DFT results

## a Ga dangling bond (backed by three N) near the interface of Al2SiO5 on GaN(0001), 0.9 Å into the GaN from interface 1, the Ga face, (0001), of GaN against Al2SiO5, total charge 0, reaction: among the atoms of Ga• + H2, a step that breaks H-H and forms Ga-H
LC-ωPBE results
remark: one path at one site in one model; a more direct path may be much lower; not checked against measurements
energy of the transition state with respect to the neutral dangling bond plus free H2: 1.61 eV